## am-InGaZnO4, O atom (bonded to 2 In, 1 Ga and 1 Zn; 2.99 Å from the defect) at an O vacancy holding one H (charge -1; as H on metal; the missing O was bonded to 1 In, 1 Ga and 1 Zn; nearest metals Ga at 1.4 Å, In at 1.7 Å, Zn at 2.2 Å, Zn at 3.3 Å and In at 3.5 Å)
LAK on r2SCAN geometries results
remark: such values missed their lab check; a learned potential made the glass; metals trap two of the electrons, and in HSE06 such forms are almost never as stable as charge +1
quadrupole coupling C_Q of ¹⁷O: -1.25 MHz